Simulation summary

compound & case & method & minimum Pt–Pt bond length [Å] & length of the longest platinum–platinum bond [Å] & surface–adsorbate Pt–O bond length [Å] \\
\hline
bare Pt(111) surface & surface Pt atom (bonded to 9 Pt, and to O of the adsorbate; level with the adsorbate-free surface's top heavy atom) beside intact adsorbed MeOH, at a coverage of 0.94/nm² & r2SCAN+rVV10 & 2.79 & 2.82 & 2.27 \\